When RbBeBr2Cl (space group Cmc21) is calculated with PET-OMat-S (machine-learned potential) (remark: doubtful: it relaxed to a cell whose proportions differ from the given one's by over 8%), the mean atomic volume is 34 Å^3/atom.

We ran HSE on PdRb2F2Br2 (space group Pmm2, no. 25) (in the unit cell of Rb2PdF2Cl2) and found that its computed energy gap is 2.5 eV.